Calculated properties

crystal & space group & system & theory & remark & electron-wind coefficient K, the wind's effective charge times the resistivity (negative if pushed along the electron flow) (current along the jump) [μΩ cm] \\
\hline
Ru & P63/mmc, No. 194 & impurity-diffusion jump of one iridium atom into a neighboring ruthenium vacancy, hop length 2.7 Å, hop vector (1, 1, 0) in units of the lattice vectors a, b, c & LAK + a wind-force scattering model & the same calculation in r2SCAN missed its lab check; its sign is often wrong in transition metals & 47 \\